First-principles data

A complex of a substitutional Mg impurity at the Hf site and an O monovacancy in ordered Hf0.5Zr0.5O2 in Pc (polar orthorhombic phase, Hf and Zr in alternate (001) planes, charge -1, spin 1/2, on the O site with 2 Hf and 1 Zr at a mean 2.11 Å, about C1 symmetry, nucleus: Hf with 6 O at 2.01 to 2.23 Å, 3.58 Å from the atom with the most spin) was studied in PBEsol on HSE06 geometries, where its net spin on the atom (in its Voronoi cell) equals 0.173 electrons. Within r²SCAN on HSE06 geometries, a complex of a substitutional Sn impurity at the Hf site and a substitutional Y impurity at the Hf site in m-HfO2 (charge 0, spin 1/2, about C1 symmetry, nucleus: O with 3 Hf at 2.05 to 2.13 Å, 2.74 Å from the atom with the most spin) is found to have a net spin on the atom (in its Voronoi cell) of 0.031 electrons. A substitutional Pt impurity at the Ga site in cubic GaP (charge +1, spin 1, about Cs symmetry, nucleus: P with 4 Ga at 2.36 to 2.37 Å, 5.93 Å from the atom with the most spin, mean of 3 alike) was studied in PBEsol on HSE06 geometries (remark: the ground state is unsure), where its net spin on the atom (in its Voronoi cell) equals 0.027 electrons. Within DFT-HSE06, a substitutional Pt impurity at the Si site in 3C-SiC in F-43m (3C polytype, charge -1, spin 3/2, about Td symmetry, nucleus: Pt with 4 C at 2.07 Å, part of the defect and with the most spin) is found to have a net spin on the atom (in its Voronoi cell) of 0.924 electrons, a net s spin on the atom (in its PAW sphere) of -0.003 electrons, a net p spin on the atom (in its PAW sphere) of 0.077 electrons and a net d spin on the atom (in its PAW sphere) of 0.575 electrons. Within PBEsol on HSE06 geometries, a complex of Se at a substitutional site and an interstitial Ni atom in c-Si (charge +1, spin 1/2, about Cs symmetry, nucleus: Si with 3 Si at 2.33 to 2.34 Å and 1 Se at 2.49 Å, with the most spin) (remark: probably depends on the cell's size) is found to have a net spin on the atom (in its Voronoi cell) of 0.105 electrons. A complex of a substitutional Mg impurity at the Zr site and a substitutional Ti impurity at the Zr site in monoclinic ZrO2 (charge -1, spin 1/2, about C1 symmetry, nucleus: Ti with 7 O at 1.78 to 2.51 Å, part of the defect, 4.22 Å from the atom with the most spin) was studied in r²SCAN on HSE06 geometries (remark: this charge is never the stable one), where its net spin on the atom (in its Voronoi cell) equals -0.001 electrons.